{"compound": "3R-molybdenum(IV) sulfide", "method": "PET-OMat-S+D3(BJ) (machine-learned potential)", "mean κ_lat (T = 300 K) [W m⁻¹ K⁻¹]": 64.28, "lattice contribution to the thermal conductivity normal to the c axis at 300 K [W m⁻¹ K⁻¹]": 94.98, "c-axis κ_lat at 300 K [W m⁻¹ K⁻¹]": 2.876, "mean phonon thermal conductivity κ_ph at 300 K, excluding phonon-isotope scattering [W m⁻¹ K⁻¹]": 77.45, "lab value": "MoS2 (P63/mmc): thermal conductivity 52 W/(m K) (298 K, few-layer), thermal conductivity 50 W/(m K) (in the basal plane, bulk), thermal conductivity 4 W/(m K) (along c, bulk)"}